Q: What does GGA-PBEsol give for antimony on the silicon site (next to 2 Ge, 1 Ir and 5 Ni) in monoclinic IrNi3GeSi3 [#6] (16.7% Sb-doped)?
A: The electronic DOS in a window of about ±0.4 eV centered on the Fermi energy is 0.320 states/eV per atom.

Q: What does GGA-PBEsol give for the (010) surface of monoclinic Ga3P2As [#8] (film thickness 5.8 Å)?
A: The VBM depth below vacuum is 5.29 eV.

Task: estimate the r²SCAN+rVV10 result for a sheet of monoclinic SnMoS2Se2 [#6] (N = 2 layers) (remark: doubtful).
Answer: electron work function 5.78 eV

Task: estimate the GGA-PBEsol result for Mo.
Answer: electronic DOS in a window of about ±0.4 eV centered on the Fermi energy 0.637 states/eV per atom

Task: estimate the DFT-LDA result for a sheet of 4H-SnS2 (N = 4 layers) (remark: doubtful).
Answer: VBM depth below vacuum 6.69 eV
In experiments on SnS2 (P-3m1), the ionisation energy is 6.44 eV (single crystal, 300 K, slight surface contamination, possible band bending, XPS).

Task: estimate the HSEsol result for the (001) surface of cubic SnOS [#198] (film thickness 11.5 Å).
Answer: theoretical minimum direct band gap 1.994 eV

Task: estimate the GGA-PBEsol result for the (11-20) surface of HfZrN2 [P-6m2] (9.5 Å film).
Answer: electron work function 3.79 eV

Task: estimate the SevenNet-0 (machine-learned potential) result for cubic Na2Zn3Te4 [#215].
Answer: V/N 30.8 Å³/atom

Task: estimate the EAM (force field) result for the (0001) surface of rhombohedral Ag [#166] (film thickness 4.9 Å).
Answer: E_surf 0.90 J/m2
Experiment gives Ag (Fm-3m) a mean surface energy of 1.14 J/m² (crystal-vapor).

Q: What does GGA-PBEsol give for manganese on the zinc site (site 1 of 3) in monoclinic ordered Mg0.25Zn0.75O [#8] (-2.4% biaxial strain in the (11-20) plane, 1/12 doping)?
A: The unit cell dimension a is 5.488 angstrom, the b lattice parameter is 3.354 angstrom, the unit-cell edge length c is 10.10 angstrom, the mean dopant–neighbour distance over the 4 closest atoms is 2.001 angstrom and the relative change in mean atomic volume is 0.494 %.

Task: estimate the HSE06@PBE result for the (110) surface of AlAs (film thickness 22.3 Å).
Answer: theoretical bandgap energy 1.64 eV
As measured, bulk AlAs (sphalerite, F-43m) has a band gap of 2.23 eV (298 K).

Task: estimate the GGA-PBE result for the (110) surface of tetragonal Zr2TiN3 [#139] (film thickness 9.0 Å).
Answer: average nearest-neighbour interatomic distance 2.140 angstrom, z_max − z_min of the slab's atomic positions 6.883 angstrom and shortest interatomic distance d_min 2.020 angstrom